Computed values

Task: estimate the r²SCAN+rVV10 result for chalcopyrite CdSnSb2.
Answer: transmittance of daylight through a film 200 nm thick 0.00 %, plasmonic quality −ε1/ε2 at 555 nm 0.00, reflectance at 555 nm 37 % and contrast of the reflectance between polarisations at 555 nm 1 points

Task: estimate the r²SCANh result for monoclinic Pb4Hf3TiO12 (Pm).
Answer: theoretical band gap with spin-orbit coupling 3.67 eV, density 9.60 g/cm³ and energy above competing phases 24 meV/atom

Task: estimate the Boltzmann equation in r²SCAN result for monoclinic Al2Si2O7 (C2/c) (temperature: 300, grain: 1000).
Answer: mean lattice thermal conductivity at 300 K by the Boltzmann equation in r2SCAN 21.39 W/(m K), lattice thermal conductivity in its worst direction at 300 K by the Boltzmann equation in r2SCAN 19.45 W/(m K), ratio of the best direction's lattice thermal conductivity to the worst's at 300 K by the Boltzmann equation in r2SCAN 1.20, mean width of the phonons, as a share of their frequency, at 300 K by the Boltzmann equation in r2SCAN 0.75 %, share of the lattice thermal conductivity that is tunnelling between modes at 300 K by the Boltzmann equation in r2SCAN 2.55 % and mean lattice thermal conductivity in grains of 1000 nm at 300 K by the Boltzmann equation in r2SCAN 17.75 W/(m K)

Q: What does Boltzmann equation in r²SCAN give for γ-CaSO4 (P6222)?
A: The share of the lattice thermal conductivity that is tunnelling between modes at 300 K by the Boltzmann equation in r2SCAN is 16.33 %, the ratio of the best direction's lattice thermal conductivity to the worst's at 300 K by the Boltzmann equation in r2SCAN is 1.51, the lattice thermal conductivity in its worst direction at 300 K by the Boltzmann equation in r2SCAN is 2.34 W/(m K), the mean width of the phonons, as a share of their frequency, at 300 K by the Boltzmann equation in r2SCAN is 3.01 % and the mean lattice thermal conductivity in r2SCAN at 300 K is 2.74 W/(m K).
Experiment gives CaSO4 (anhydrite, Cmcm) a thermal conductivity of 5.6 W/(m K) (298 K, k11 tensor component).

Task: estimate the r²SCAN, with independent particles result for ZrIrSn (P-62m) (gap: HSE06).
Answer: thickness for an optical density of 3 at 193 nm 46 nm, film's refractive index n at 193 nm 1.70 and film's extinction coefficient k at 193 nm 2.31

Task: estimate the PBEsol result for cubic YMgNi4 (F-43m) (wavelength: 800, thickness: 10).
Answer: least plasma energy over polarisations 3.54 eV, ratio of the second-greatest to the greatest of the three principal plasma energies 1, reflectance at 800 nm 68 %, plasmonic quality −ε1/ε2 at 800 nm 0.36, lightness L* 81 and redness a* 2

Q: What does r²SCAN give for tetragonal TiCoGa5 (P4/mmm)?
A: The formation energy is -0.3 eV per atom.

Q: What does r²SCAN give for Y2InSe (Cmcm)?
A: The shear modulus is 38 GPa and the Young's modulus is 97 GPa.

Task: estimate the r²SCAN+rVV10 result for a (102)-oriented surface of monoclinic In2Sn3S7 (P21/m).
Answer: surface energy 0.4 J/m²

Q: What does r²SCAN give for cubic BaSnO3?
A: The theoretical gap's slope with the logarithm of the volume is -13.02 eV, the gap's slope with pressure is 82.1 meV per GPa and the theoretical least direct gap's slope with the logarithm of the volume is -12.69 eV.

Task: estimate the r²SCAN result for hexagonal Sc10Ge3Sb3 (P-62m).
Answer: net magnetic moment 0.0 μB per atom

Q: What does HSE06 give for orthorhombic SiSe (Pnma)?
A: The theoretical band gap is 0.4 eV.